Crystal, Symmetry, Case, Functional, Remark, Transition level above valence band (+1/0) [eV], Transition level below conduction band (+1/0) [eV]
CaAs, P6̄2m, "Sn(As), Wyckoff position 4h (1/3, 2/3, 0.22)", r2SCAN+rVV10 with HSE06 band edges, further charges may be stable, 0.11, 0.28